Calculated properties

* MgBe2Zn2Se5 in R3m, no. 160: GW (G₀W₀@r²SCAN) calculated band gap 3.47 eV
* CaZn2In in Fm-3m, no. 225: HISS+SOC calculated band gap 0.00 eV
* Ti3TaIn2C2 in P3m1: r²SCAN+D3(BJ)-ATM+SOC calculated band gap 0.00 eV
* ZrCuIn5 in P4/mmm, no. 123: HSE03 calculated band gap 0.00 eV
* SrPdF6 in Fm-3m, no. 225: HSE12s calculated band gap 5.33 eV
* LiBa4AuC2O10 in I-42m, no. 121: HSE06 hybrid DFT calculated band gap 4.05 eV
* ZnSiPSb in Cc, no. 9, (001) biaxial strain, ε = -1.5%: PBEsol+D3(BJ) calculated band gap 0.83 eV
* Sc2Pd3Sn2 in R3m, no. 160: DFT-LDA calculated band gap 0.00 eV
* BaMgZnGa2 in I-4m2, no. 119: r²SCAN+D3(BJ) calculated band gap 0.00 eV
* scheelite-type SrZnF4: HSE06 hybrid DFT calculated band gap 7.50 eV
* LaPdTe in P-6m2, no. 187: AM05+SOC calculated band gap 0.00 eV
* AgGaSe2O8 in C2/m, no. 12: HSE06 hybrid DFT calculated band gap 3.26 eV
* baddeleyite-type TiO2: r²SCANh calculated band gap 3.59 eV; vs experimental value: TiO2 (anatase, I41/amd): band gap 3.2 eV
* AgAuCd2Ga2Te6 in P1, no. 1: BLYP calculated band gap 0.00 eV
* V2InN in P6_3/mmc, no. 194, using the Ti2InN cell parameters: r2SCAN meta-GGA calculated band gap 0.00 eV
* CdCN2 in R-3m, no. 166, +1.2% shear deformation between [11-20] and [1-100]: HSE06 hybrid DFT calculated band gap 3.63 eV